First-principles data

anatase (titanium dioxide), Mg dopant on a Ti site, 1 in every 10 substituted by LDA (remark: doubtful: the moment doesn't fit the electron count, so bands are partly filled on this k-mesh) → computed largest spacing between adjacent energy levels near the Fermi level 2.099 eV, computed energy separation between the highest filled and lowest empty states 0.000 eV [measured: undoped TiO2 (anatase, I41/amd): band gap = 3.2 eV (bulk value)]
Ac2ZnMnO6 (space group No. 12), neutral interstitial F, 30-atom supercell by optPBE-vdW → computed largest spacing between adjacent energy levels near the Fermi level 0.865 eV, computed energy separation between the highest filled and lowest empty states 0.385 eV
Cu3TaS3Te (space group No. 160), neutral interstitial O, 32-atom supercell by HSE → computed largest spacing between adjacent energy levels near the Fermi level 2.413 eV, computed energy separation between the highest filled and lowest empty states 2.413 eV
MgVO3 (space group No. 63), Ga dopant on a Mg site, 1 in every 6 substituted by HSE (remark: doubtful) → computed largest spacing between adjacent energy levels near the Fermi level 1.681 eV